Computed values

Formula; Symmetry; System; Functional; Remark; Formation energy E_f [eV]
Y5Rh2Pt; Fmmm; neutral Rh vacancy, 32-atom cell, from the pure elements; DFT-HSE06; doubtful: it includes the strain energy of another functional's geometry; 2.61
InGa₅Se₅S; No. 8; neutral missing Ga atom (site 2 of 5), 36-atom cell, μi = μi(pure element); HSE06+D3(BJ); doubtful: it includes the strain energy of another functional's geometry; 3.77
NiTi₂O₅; No. 63; neutral missing O atom (next to 2 Ni and 2 Ti), 48-atom cell, μi = μi(pure element); DFT-HSE06; doubtful: it includes the strain energy of another functional's geometry; 5.38
Ti₃TaC₂N₂; No. 166; neutral interstitial H atom, 32-atom cell, μi = μi(pure element); PET-OMAD-S (machine-learned potential); -; 1.34